Calculated properties

DD-PBE0 on HSE06 geometries gives oxygen-site nitrogen next to hafnium-site scandium in HfZrO4 (Pc) (polar orthorhombic phase, alternating Hf/Zr (001) layers, charge state +1, S = 1/2, O site coordinated by 2 Hf and 1 Zr (average distance 2.11 Å), approximately C1 symmetry) a total hafnium spin population of 0.01 electrons, a total nitrogen spin population of 0.77 electrons, a total oxygen spin population of 0.22 electrons, a total scandium spin population of 0.00 electrons and a total zirconium spin population of 0.00 electrons.